DFT results

TaRh (space group P21/m) was studied in PBEsol, where its shortest distance from Rh to another atom equals 2.613 Å.